Simulation summary

At the HSE06 level, orthorhombic Na$_2$SnCl$_4$ (Cmmm) (remark: doubtful: it includes the strain energy of another functional's geometry) shows a ΔH$_f$ of -1.5 eV atom⁻¹.
According to PBEsol, tetragonal Sr$_2$PbO$_4$ (strontium orthoplumbate) (I4/mmm) has an average electron effective mass of 0.39 m₀.
At the HISS level, monoclinic Zr$_2$W$_2$N$_3$ (C2/m) (+1.6% strain applied along the [100] axis) shows a DOS near E$_F$ (about ±0.2 eV) of 0.174 states/eV per atom, an E$_{strain}$ of 3.462 meV atom⁻¹ and a uniaxial stress (+ tensile, − compressive) of 5.742 GPa.
At the CHGNet 0.3.0 (machine-learned potential) level, tetragonal CsSn$_2$Br$_5$ (I4/mcm) (-3% strain applied along the [110] axis) shows an E$_{strain}$ of 0.845 meV atom⁻¹ and a uniaxial stress (+ tensile, − compressive) of -0.251 GPa.
According to vdW-DF2, YRh3B2 (P6/mmm) has a mean atomic volume of 14 Å^3/atom.
According to PET-OMat-S (machine-learned potential), Ag2Te2S (C2/m) has a mean atomic volume of 28 Å^3/atom.
At the PBEsol level, Ti4PbSn (P-6m2) shows a reflectance (589 nm) of 53.45 %, a n(589 nm) of 3.119, an optical constant k at λ = 589 nm of 3.136 and an optical constant k at λ = 193 nm of 2.933.
At the AFQMC level, tetragonal CFN (I4mm) shows a cohesion energy of 4.486 eV atom⁻¹.